First-principles data

crystal  space group  case  functional  lowest optical phonon frequency at Γ (imaginary shown as negative) [cm^-1]  direction-averaged optical dielectric constant  static refractive index n(0) averaged over directions
orthorhombic Al₄GaN₅  Immm, orthorhombic  (001) biaxial strain, ε = -1.2%  r2SCAN+D4  180.3  5.054  2.248